formula  symmetry  case  functional  remark  result
amorphous In-Zn mixed oxide with a molar In-to-Zn ratio of 1:5  -  Zn atom (bonded to 3 O at 1.89 to 1.93 Å), quenched sample no. 6, free of defects  HSE06 on r2SCAN geometries  such values missed their lab check; a learned potential made the glass  electric quadrupole interaction constant C_Q(⁶⁷Zn) 51.5 MHz
clean ZrN(100) surface  -  ordered monolayer of the amine C6H7N (R-NH2 → RNH2*, R = phenyl), molecular coverage 3.18 nm⁻², 1 per periodic cell  BEEF-vdW on rev-vdW-DF2 geometries  this kind of calculation missed its lab check; such changes were mostly too negative  ΔΦ -0.46 eV
hydroxylated β-Ga2O3(010) surface (5.8 terminal OH nm⁻², 5.8 bridging OH nm⁻²)  -  reaction O-H* + GaMe2(OiPr) → O-GaMe(OiPr)* + CH4 (first ligand exchange), 1.37 nm² supercell  r2SCAN+rVV10  not checked against measurements  E_ads before reaction (negative = bound) -2.03 eV; energy of the separated products relative to the separated reactants, at the best site found -2.85 eV
C  Fd-3m  Be on C's site, charge 0, spin 1, about Cs symmetry  DFT-HSE06  such values missed their lab check; not corrected for spin contamination; D's sign means little  spin-spin dipolar zero-field splitting parameter D 2327 MHz; magnitude of the zero-field splitting parameter E (spin-spin contribution only) 720 MHz
Si vacancy with added 3 H near the interface of pseudomorphic Si0.75Ge0.25 on Si(001)  -  3.4 Å deep in Si, measured from interface 1  HISS  one site in one model; shallow levels aren't counted  equilibrium charge state with EF = E_VBM of Si0.75Ge0.25 0.00 e; lowest-energy charge state with the Fermi level at the Si0.75Ge0.25 CBM -1 e
reaction Hf(MeCp)2* → Hf(cyclo[C(CH2)CHCHCHCH])(MeCp)* + H* on Si-terminated HfSi(210) (axes b < c < a)  -  -  rev-vdW-DF2  the barrier may be too low, as DFT didn't follow the whole path  TS C···H distance (bond cleavage) 1.43 Å; abs(ν_imag) at the TS, rigid slab 967 cm⁻¹; net Bader charge of the adsorbate at the transition state 0.22 e; ZPE difference between transition state and initial state -0.08 eV
[1-210]-tilt symmetric grain boundary on (10-16) in hcp-Hf  -  -  PBEsol + Landauer transport  the same calculation in r2SCAN missed its lab check  ASR (area-specific resistance) 3.14 fΩ m²; average probability of electron reflection 65.3 %; ballistic Landauer conductance per unit area 0.2079 ×10¹⁵ S/m²
amorphous InGaZnO_x (In/Ga/Zn molar ratio 1/2/1)  -  O atom (neighbours Ga at 1.85 Å (which has 5 O), Zn at 1.93 Å (5 O), In at 2.06 Å (6 O)), quenched structure 8, no defects, broadening of 1 eV, energy axis shifted so the ZnO peak matches experiment  r2SCAN with a full core hole  such values missed their lab check; a learned potential made the glass  onset energy of the oxygen K-edge NEXAFS spectrum at the 0.25 Mb level 532.27 eV; centroid energy of the O K-edge absorption spectrum between 528 and 548 eV 538.49 eV; X-ray absorption peak energy Ep (O K edge, 1st of 2 peaks) 534.3 eV; energy of the 2nd of 2 maxima in the oxygen K-edge X-ray absorption spectrum 545.8 eV
elementary step Si3H8* → SiH3SiH2SiH2* + H* on the Co/Si-terminated CoSi(100) surface precovered by 2.6 acac nm⁻²  -  1.56 nm² cell, acac: acetylacetonate  rev-vdW-DF2  this method missed its lab check on clean surfaces' barriers; an adsorbate has partly split; it may split as it lands  barrier height from the adsorbed reactant to the transition state 0.58 eV
wurtzite GaN  -  complex formed by a Be interstitial defect and substitutional Fe on the Ga site, Cs geometry, charge q = +2  DFT-r2SCAN  -  mean separation of the defect's beryllium atom from 3 neighbouring nitrogen atoms 1.673 Å; total magnetic moment (spin contribution) 5 μB
amorphous In-Ga oxide (In:Ga = 1:1)  -  Ga atom (bonded to 5 O; 3.02 Å from the defect) at an O vacancy (charge +2; the missing O was bonded to 2 In and 1 Ga; nearest metals In at 2.1 Å, In at 2.7 Å, Ga at 3.0 Å, Ga at 3.0 Å and Ga at 3.2 Å)  DFT-r2SCAN  not checked against measurements; a learned potential made the glass; includes a lasting rearrangement of the glass; without the cell's charged background, about 0.2 eV higher per unit of positive charge; with the core hole its sign may differ  initial-state contribution to the Ga 1s binding energy shift from the average over Ga atoms in the defect-free film -0.12 eV; Ga 1s binding energy shift in the initial-state approximation, relative to the same atom without the defect -0.01 eV
c-In2O3  -  substitutional Pb on the In site, C2 site of the In sublattice, net charge +1, 1x10^20 defects per cm^3, ignoring scattering by free electrons and holes  HSE06 (partly with r2SCAN force constants) + T-matrix and Boltzmann transport  the same calculation in r2SCAN missed its lab check on dopants that give free carriers; the defect's scattering is probably a little low  average phonon-defect scattering rate at 0.5 THz due to force-constant changes only 0.0022 ns⁻¹; average phonon-defect scattering rate at 1 THz due to force-constant changes only 0.034 ns⁻¹; average phonon-defect scattering rate at 1.5 THz due to force-constant changes only 0.17 ns⁻¹; average phonon-defect scattering rate at 2 THz due to force-constant changes only 0.58 ns⁻¹; average phonon-defect scattering rate at 3 THz due to force-constant changes only 4.0 ns⁻¹; average phonon-defect scattering rate at 4 THz due to force-constant changes only 7.8 ns⁻¹